* Sn2GeSi7 in R3m: PET-OMAD-S (machine-learned potential) shear modulus (Hill average) 36.94 GPa, Young's modulus (Hill average) 94.42 GPa, elastic constant C11 125.4 GPa, elastic constant C12 45.52 GPa, elastic constant C13 39.72 GPa, elastic constant C33 137.9 GPa
* InLaYAl in F-43m: r²SCAN-L density of states within about 0.2 eV of the Fermi level 0.458 states/eV per atom, mean Fermi velocity 4.589 10⁵ m/s
* V2MoO8 in Cmm2, -1.5% uniaxial strain along [010]: DFT (PBEsol) (remark: without LO-TO splitting) highest zone-center phonon frequency 985 cm-1
* ZnAg5 in P4/mmm: mBEEF volume 16.9 Å³/atom
* In3GaP2As2 in Amm2: PET-MAD-S 1.6 (machine-learned potential) formation energy -0.38 eV/atom
* NbCoMo4 in Cmm2, ε_biax = +0.8% in the (001) plane: PET-MAD-S 1.6 (machine-learned potential) volume 15.3 Å³/atom
* MgZn4Se5 in I-4: r2SCAN meta-GGA lattice constant a 9.045 Å, lattice constant c 5.726 Å, density 4.826 g/cm³, mean distance to the nearest neighbour 2.466 Å
* Ga5PSb4 in R3m: HSE06 hybrid DFT calculated band gap 0.00 eV
* Sc3In2GaN6 in P2/m: PET-OMAD-S (machine-learned potential) formation energy -0.95 eV/atom
* Ba3SrTa2O9 in P-3m1: r2SCAN meta-GGA (remark: without LO-TO splitting) highest zone-center phonon frequency 838 cm-1
* Mg2PdPtH8 in C2/m: PET-MAD-S 1.6 (machine-learned potential) (remark: without LO-TO splitting) highest zone-center phonon frequency 2216 cm-1
* La3BiS3 in C2/m: SevenNet-l3i5+D3(BJ) (machine-learned potential) (remark: without LO-TO splitting) highest zone-center phonon frequency 292 cm-1